{"compound": "cubic copper", "space_group": "#225", "system": "Ru_Cu–F_Cu defect pair, 108-site supercell, 4.05 Å apart, on lattice sites 3.57 Å apart, sharing no host neighbours", "method": "DFT-r2SCAN", "change in the relaxation volume on pairing [Å³]": 0.2, "largest displacement of a host atom [Å]": 0.07, "Bader charge of Ru [e]": -0.28, "shortest Ru-Cu distance [Å]": 2.55, "displacement of Ru off the lattice site [Å]": 0.00, "Bader charge of F [e]": -0.75}